Calculated properties

Calculations on nitrogen replacing oxygen adjacent to nitrogen replacing oxygen in hexagonal GeO$_{2}$ (charge +1, C1 symmetry, atom: one of the defect's two N, with 1 N and 2 Ge as neighbours) with r²SCAN yield a single-atom spring constant k$_{max}$ along the stiffest direction with all other atoms clamped of 39.1 eV/Å², a middle eigenvalue of the on-site force-constant matrix with all other atoms held fixed of 24.7 eV/Å² and a self-force constant along the softest principal axis with the rest of the lattice frozen of 4.71 eV/Å².
With r2SCAN+rVV10, we obtain for an O atom (in C5HF6O2; bonded to C, and to Hf of the surface; one of 2 alike) of reacted hexafluoroacetylacetone (enol) (split into C5HF6O2 (on Hf) and H (on O)) on F-terminated monoclinic HfO$_{2}$(001) (7.6 bridging F/nm²) (surface coverage 0.95 nm⁻²) (remark: one of several forms of this termination; the surface is metastable, as it has a lower form; other products may be lower) an oxygen–carbon bond length of 1.26 angstrom, an interatomic distance of the O-Hf bond (adsorbate to substrate) of 2.16 angstrom and a height along the surface normal, measured from the adsorbate-free slab's topmost heavy atom of 1.0 angstrom.
With PBE0-D3(BJ)//ωB97X-D3(BJ), we obtain for the gas-phase dissociative ionization e⁻ + Zr(OMe)4(PH3) → Zr(OMe)4 + PH3⁺ + 2 e⁻ (remark: not checked against measurements) a thermodynamic energy threshold E$_{thr}$ at 0 K of 9.83 eV.
With GGA-PBEsol, we obtain for perovskite SrZrO3 with 1 Ga for Zr and 1 interstitial H in 8 formula units (lowest arrangement found, stress-free, space group P1, pseudocubic axes a ≤ b ≤ c) (remark: not checked against measurements; includes local shifts around the defects) an average Zr polar off-centering along a of 0.000 angstrom, an average polar displacement of Zr along b of 0.003 angstrom and a polar displacement parallel to c averaged over zirconium sites of 0.020 angstrom.
Calculations on carbon replacing oxygen in periclase (MgO) (total magnetization (μB): 3 for q = +1, 2 for q = 0) with r²SCAN (remark: this method missed its lab check) yield an ε(+1/0) − E$_{v}$ of 1.83 eV and an E$_{c}$ − ε(+1/0) of 3.87 eV.
Calculations on an N atom (bonded to 2 C and Si, and to Mo of the surface; one of 2 alike) of intact adsorbed SiH2(NEt2)2 on bare Mo(110) (coverage 0.65 per nm²) with r2SCAN on r2SCAN+rVV10 geometries (remark: at best metastable, as a reacted form is lower) yield a Bader effective charge of nitrogen in the ground state of -1.47 e, a Bader charge of N with the core hole (hole charge included) of -1.31 e and a Bader electrons gained by the adsorbate upon core-hole creation (overestimates the charge transfer) of 0.58.
With GGA-PBEsol, we obtain for W self-diffusion along the Σ9 (221)[1-10] symmetric tilt grain boundary in bcc W (remark: the same calculation in r2SCAN missed its lab check; may depend on the cell's width) an energy of formation of a W self-interstitial of 0.70 eV.
Calculations on germanium replacing zirconium adjacent to tantalum replacing zirconium in m-ZrO$_{2}$ (charge 0, spin 1/2, about C1 symmetry, nucleus: Zr with 7 O at 2.05 to 2.28 Å, 3.65 Å from the atom with the most spin) with HSE06 (remark: hardly checked against measurements for such a metal; this charge is never the stable one; the isotropic part lacks core polarization) yield a ⁹¹Zr dipolar hyperfine term T (A∥ = a$_{iso}$ + 2T) of -1.42 MHz.
With HISS, we obtain for interstitial O near the interface of amorphous HfO2 on monolayer WS2 (0.3 Å into the monolayer WS2 from interface 1, bonded to 3 Hf at charge +1, bonded to 3 Hf at charge -2) (remark: one site in one model; includes a wider rearrangement of the stack; the defect moves or rebonds away from this site; not converged with the cell's size; its depth differs with its charge; the same calculation in HSE06 missed its lab check) a trap energy above the valence band of 1L WS$_{2}$, 0/-2 transition of 1.45 eV.
With GGA-PBEsol, we obtain for the Ti monomer at an A step (square microfacet) on Ir(111) (remark: the same calculation in r2SCAN+rVV10 missed its lab check on barriers) an upper-terrace diffusion barrier (hopping) of 0.422 eV, a hop barrier for an adatom attached at the step's foot, moving along the step of 0.726 eV, an E$_{ex}$ for descent of the step (from the upper edge) of 0.913 eV and a step-edge (Ehrlich–Schwoebel) barrier for interlayer exchange, descent saddle minus terrace saddle of 0.614 eV.
With r²SCAN, we obtain for an O atom (neighbours Ga at 1.88 Å (which has 4 O), Ga at 1.96 Å (4 O), Zn at 2.15 Å (3 O), In at 2.16 Å (5 O); 2.33 Å from the defect) at an O vacancy (charge 0; the missing O was bonded to 2 In, 1 Ga and 1 Zn; nearest metals Zn at 1.7 Å, Ga at 2.0 Å, In at 2.4 Å, In at 2.6 Å and Ga at 3.2 Å) in amorphous In-Ga-Zn-O (In:Ga:Zn = 4:1:1) (remark: not checked against measurements; a learned potential made the glass; with the core hole its sign may differ) an O 1s XPS binding energy shift (initial-state approximation) referenced to the mean of all O sites in the defect-free film of 1.10 eV and a ΔE$_{B}$(O 1s, initial state) with respect to the same site in the defect-free cell of 0.58 eV.
With r2SCAN with HSE06 band edges, we obtain for calcium replacing titanium in tausonite (SrTiO$_{3}$) (remark: a further charge may be stable) a highest thermodynamically stable charge state of 0.00 e and a minimum stable charge state of -2 e.
With transition-state theory on HSE06-D3(BJ)//r2SCAN+rVV10, we obtain for the ligand transfer F* + CCl4 → Cl* + CFCl3, which hands Cl to a top Hf atom (originally bonded to 6 F) on (100) HfF$_{4}$ surface (1.52 nm² supercell) (remark: r2SCAN+rVV10 missed its lab check on barriers) a common logarithm of the reaction frequency per free site in s⁻¹ at 150 °C, gas supplied at 1 Torr of -0.5, a common logarithm of the reaction frequency per free site in s⁻¹ at 250 °C, gas supplied at 1 Torr of -0.1, a common logarithm of the reaction frequency per free site in s⁻¹ at 350 °C, gas supplied at 1 Torr of 0.2, a log10(k/s⁻¹) from the adsorbed state at 150 °C of 7.0, a log10(k/s⁻¹) from the adsorbed state at 250 °C of 8.1 and a log10(k/s⁻¹) from the adsorbed state at 350 °C of 8.8.
With rev-vdW-DF2, we obtain for SiI$_{3}$N(CH$_{3}$)$_{2}$* dissociation to N(CH$_{3}$)$_{2}$* and SiI$_{3}$* on the silicon-terminated (021) surface of C49-phase TiSi$_{2}$ (a < c < b setting) (remark: not checked against measurements; the surface itself rearranges; an adsorbate has partly split) a ΔE of reaction with adsorbates at infinite separation of -1.35 eV.
With HSE06 (partly with r2SCAN force constants) + T-matrix and Boltzmann transport, we obtain for chromium replacing aluminum in wurtzite AlN (P6$_{3}$mc) (q = -1, 4 unpaired e⁻, directional avg., excl. free-carrier scattering) (remark: the same calculation in r2SCAN missed its lab check on dopants that give free carriers; the defect's scattering is probably a little low; leaves out scattering by the defect's spin or reorientation) a κ$_{L}$ at 300 K with 1 × 10¹⁷ defects/cm³ of 339 W/m·K, a phonon thermal conductivity at 300 K and a defect density of 1 × 10¹⁸ cm⁻³ of 327 W/m·K, a phonon thermal conductivity at 300 K and a defect density of 1 × 10¹⁹ cm⁻³ of 269 W/m·K, a lattice heat conductivity for 1 × 10²⁰ defects per cubic centimetre at 300 K of 141 W/m·K and a lattice thermal conductivity at 300 K for a defect concentration of 1 × 10²¹ cm⁻³ of 45.9 W/m·K.
With PBEsol + harmonic transition-state theory on rescaled r2SCAN geometries and vibrations, we obtain for fluorine diffusing interstitially in Nb$_{4}$N$_{3}$ (I4/mmm) (ground state F_N with the N atom pushed out, fast axis, weakly anisotropic, p(F$_{2}$) = 1 bar, infinite dilution, compound formation suppressed) (remark: not checked against measurements; the lowest interstitial has a host atom off its site, which may take a high barrier to reach; beyond the dilute limit, so only a formal value) a log10 permeability in atoms/(m·s) at 100 °C of -12.3, a log10 permeability in atoms/(m·s) at 400 °C of 1.4 and a log10 permeability in atoms/(m·s) at 800 °C of 7.8.
With RPBE, we obtain for BeTe (F$\bar{4}$3m) (stretched along [100], otherwise unconstrained) a true tensile stress at 1% strain of 0.74 GPa, a true tensile stress at 2.5% strain of 1.89 GPa, a true tensile stress at 5% strain of 3.82 GPa, a true tensile stress at 7.5% strain of 5.76 GPa, a true tensile stress at 10% strain of 7.67 GPa and a true tensile stress at 12.5% strain of 9.52 GPa.
With LAK on r2SCAN geometries, we obtain for an O atom (bonded to 2 In and 1 Ga; 2.57 Å from the defect) at an O vacancy holding one H (charge -1; as H on metal; the missing O was bonded to 2 In and 1 Ga; nearest metals Zn at 1.6 Å, Ga at 1.7 Å, In at 2.3 Å, In at 2.5 Å and In at 3.7 Å) in amorphous In-Ga-Zn oxide (In:Ga:Zn = 1:2:1) (remark: such values missed their lab check; a learned potential made the glass; metals trap two of the electrons, and in HSE06 such forms are almost never as stable as charge +1) a ¹⁷O quadrupole coupling C_Q (eQV_zz/h) of -3.38 MHz.
Calculations on aqueous H$_{3}$PO$_{4}$ etching of the Hf–O bond of Hf(OH)$_{3}$-OAl(OH)$_{2}$(H$_{2}$O) (cluster model of doped/mixed HfO$_{2}$) (3 additional explicit H₂O, etchant at 1 mol L⁻¹, path starting with binding of the new group at the metal center) with ωB97M-V/SMD//B3LYP-D4 (remark: this method missed its lab check; the metal has fewer neighbors than in many solids, so may react far more easily than its film; the metal may hold too few waters; ωB97M-V's barriers on metals are below measured ones; forms with a further bridge, which can be much lower, were left out) yield a Gibbs free energy barrier at 25 °C (largest rise from the reactants or any preceding minimum) of 41.7 kJ mol⁻¹ and a log₁₀(k$_{TST}$/s⁻¹) per bond (25 °C, [etchant] = 1 M) of 5.5.
With r2SCAN+rVV10, we obtain for the etch step (*N)2(*NH)SiH + HF(g) + H2O(g) → (*N)2SiHF···*NH2 + H2O(g) (HF adding across the Si-N back bond (to *NH), with H2O as the proton's relay) on β-Si$_{3}$N$_{4}$(0001) with a mixed termination of 6.0 NH$_{2}$ nm⁻² and 6.0 NH nm⁻² (cell area 1.50 nm²) (remark: this method missed its lab check on barriers) a forward barrier from the adsorbed state of 1.06 eV and an effective activation energy E$_{a}$,eff (largest rise from any state to any subsequent state, desorption included) of 1.36 eV.
With r2SCAN+rVV10 on rescaled rev-vdW-DF2 geometries, we obtain for F diffusion into the Si-terminated ZrSi$_{2}$(021) surface (unit-cell axes c < a < b, F (1.6 nm⁻²), minimum-energy surface site to minimum-energy site at most 2.58 Å deep) (remark: not checked against measurements) an overall electronic energy barrier (w/o ZPVE) of 2.89 eV.
Calculations on one Sb_N substitutional defect at 0.8 Å depth under the ε-TaN(10$\bar{1}$1) surface with N termination (antimony relaxes away from the ideal site) with RPBE on rescaled rev-vdW-DF2 geometries (remark: the same calculation in rev-vdW-DF2 missed its lab check on pure metals) yield a defect formation energy of substitutional Sb at N site, μ_Sb from SbH$_{3}$(g) − 3/2 H$_{2}$, μ_N from NH$_{3}$(g) − 3/2 H$_{2}$ of -0.53 eV and a solute segregation energy (zero at the corresponding site 4.8 Å deep, negative where this site is more stable) of -8.63 eV.
Calculations on an O atom (bonded to 2 In and 2 Zn; 3.37 Å from the defect) at an O vacancy holding two H (charge 0; as one H on metal and a hydroxyl; the missing O was bonded to 2 In and 1 Ga; nearest metals Ga at 1.9 Å, In at 2.3 Å, In at 2.5 Å, Zn at 3.2 Å and Zn at 3.8 Å) in amorphous In-Ga-Zn-O (In:Ga:Zn = 5:1:6) with r²SCAN (remark: not checked against measurements; a learned potential made the glass; it may ionize in a larger cell; with the core hole its sign may differ) yield an O 1s XPS binding energy shift (initial-state approximation) referenced to the mean of all O sites in the defect-free film of 0.30 eV and a ΔE$_{B}$(O 1s, initial state) with respect to the same site in the defect-free cell of 0.03 eV.
Calculations on Mn on Ga's site next to a vacancy of Ga in wurtzite GaN (P63mc) (charge -3, spin 2, about Cs symmetry, nucleus: Mn with 4 N at 1.83 to 2.07 Å, part of the defect and with the most spin) with PBEsol on HSE06 geometries (remark: transition-metal guests' couplings missed their lab check; may be spin-contaminated; the orbital term is left out, and may be large) yield a ⁵⁵Mn isotropic hyperfine coupling constant of -78.1 MHz and a uniaxial hyperfine parameter b of manganese-55 (defined by A∥ = a + 2b) of -21.6 MHz.
With TASK, we obtain for F on N's site with added H near the interface of Al2O3 on GaN(0001) (depth 6.2 Å in the GaN, Ga-polar (0001) face against Al$_{2}$O$_{3}$, interface 1) (remark: one site in one model; one charge is only metastable; its depth differs with its charge; the same calculation in HSE06 missed its lab check) an E$_{t}$ − E$_{v}$ (+2/+1), GaN of -0.56 eV.
Calculations on an O atom (bonded to 3 Ga; 3.52 Å from the defect) at an O vacancy holding two H (charge +2; as one H on metal and a hydroxyl; the missing O was bonded to 3 Ga; nearest metals Ga at 1.9 Å, Ga at 1.9 Å, Ga at 3.1 Å, Ga at 3.8 Å and Ga at 3.9 Å) in a-InGaO (In:Ga = 1:5) with LAK on r2SCAN geometries (remark: such values missed their lab check; a learned potential made the glass) yield a ¹⁷O quadrupole coupling C_Q (eQV_zz/h) of 3.97 MHz.
Calculations on a C atom (in C4F2; bonded to F and C, and to 3 Ta of the surface) of reacted hexafluorobutadiene (split into 4 × F (on Ta) and C4F2 (on Ta)) on clean Ta(110) surface (surface coverage 0.81 nm⁻²) with RPBE ΔSCF on r2SCAN+rVV10 geometries (remark: not checked against measurements; other products may be lower) yield a vacuum-referenced C 1s binding-energy shift (work function of the adsorbate-free surface added) vs. gas-phase C$_{4}$F$_{6}$ (C bonded to 2 F and C) of -5.89 eV.
With transition-state theory on r2SCAN+rVV10, we obtain for the reaction Ge-Se + HCl → Ge-Cl + H-Se of one molecule with one Ge-Se bond in amorphous GeSe (at one 2.41 Å bond picked for a low transition state, with the attacked Ge bonded to 1 Se and 3 Ge, and the leaving Se to 2 Ge at an angle of 113° to the bond) (remark: not checked against measurements; a learned potential made the glass; the attacked bond doesn't fully break; no tunnelling or back reaction) a log10 of the attempt frequency in s⁻¹ at 25 °C, including the zero-point energy factor of 13.0, a common logarithm of the rate constant in s⁻¹ at T = 400 °C, given a molecule neighboring the bond of 6.5, a lg r at 400 °C (reaction frequency r per bond in s⁻¹, gas uptake equilibrated at 1 bar) of 4.0, a log10 of the attempt frequency in s⁻¹ at 400 °C, including the zero-point energy factor of 12.7, a common logarithm of the rate constant in s⁻¹ at T = 900 °C, given a molecule neighboring the bond of 9.0 and a lg r at 900 °C (reaction frequency r per bond in s⁻¹, gas uptake equilibrated at 1 bar) of 4.9.
Calculations on an O atom (bonded to 2 Ga and 2 Zn; to 2 Ga and 1 Zn without the defect; 3.77 Å from the defect) at interstitial H (charge +1; as a hydroxyl; nearest metals Ga at 2.4 Å, Ga at 2.5 Å, Ga at 2.6 Å, Zn at 2.9 Å and Zn at 3.1 Å) in amorphous Ga-Zn oxide (Ga:Zn = 1:1) with HSE06 on r2SCAN geometries (remark: such values missed their lab check; a learned potential made the glass; includes a lasting rearrangement of the glass) yield a ¹⁷O quadrupole coupling C_Q (eQV_zz/h) of 3.69 MHz.
With HSE06, we obtain for interstitial O near the interface of amorphous HfO2 on amorphous InGaZnO4 (3.2 Å into the amorphous HfO2 from interface 2, bonded to 1 Hf + 1 O at charge +2, bonded to 1 Ga + 2 In + 1 Zn at charge -2) (remark: one site in one model; one charge is only metastable; the defect moves or rebonds away from this site; its depth differs with its charge; this method missed its lab check) an ε(0/-1) − E$_{VBM}$, a-InGaZnO$_{4}$ of 2.77 eV, an E$_{c}$ − E(0/-1), amorphous InGaZnO$_{4}$ of -0.14 eV, an ε(0/-1) − E$_{VBM}$, a-HfO$_{2}$ of 2.26 eV and an E$_{c}$ − E(0/-1), amorphous HfO$_{2}$ of 3.29 eV.
Calculations on an ordered monolayer of the carboxylic acid C12H22O2 (R-COOH → RCOO* + ½ H2, R = undec-10-enyl) on bare Rh(111) (5.36 molecules per nm², 1 per cell) with BEEF-vdW on rev-vdW-DF2 geometries (remark: this kind of calculation missed its lab check; such changes were mostly too negative) yield a work function shift relative to the uncoated surface of -1.16 eV.
With r²SCAN, we obtain for an O vacancy near the SiO$_{2}$/Al$_{0.25}$Ga$_{0.75}$N interface, polar faces of Al$_{0.25}$Ga$_{0.75}$N (interface 1, a-SiO$_{2}$ on the metal face of Al$_{0.25}$Ga$_{0.75}$N(0001), 5.6 Å into the SiO$_{2}$, site coordinated by 2 Si) (remark: one site in one model; shallow levels aren't counted) a preferred charge state in the p-type limit (Fermi level at the Al$_{0.25}$Ga$_{0.75}$N VBM) of 2 e and a favored charge state under n-type-limit conditions, E$_{F}$ = E$_{C}$ of Al$_{0.25}$Ga$_{0.75}$N of 0.00 e.